DFT results

* Sn2In5Ca (I4/mmm): anisotropic Eliashberg theory in PBEsol critical temperature within the anisotropic Migdal–Eliashberg formalism 4.5 K
* Rh2YLu (P4/mmm): r2SCAN net magnetic moment μ 0.0 μ_B/atom
* NbCsN2 (I-42d): r2SCAN net magnetic moment μ 0.0 μ_B/atom
* SnNi2Sc2 (Immm): r2SCAN electron-phonon resistivity at 300 K 34 μΩ cm
* NaGaBr4 (sodium tetrabromogallate) (I41/a): r2SCAN+rVV10 low-frequency dielectric constant 8
* PbMg2P2 (P-3m1): DD-r2SCANH with spin-orbit coupling difference between the lowest direct and fundamental band gaps (E_dir − Eg) in DD-r2SCANH 0.02 eV
* HfSiTe (hafnium silicon telluride) (P4/nmm): rev-vdW-DF2 net magnetic moment μ 0.0 μ_B/atom
* Na3(SeO4)F (P-43m): r2SCAN E_f -1.8 eV atom⁻¹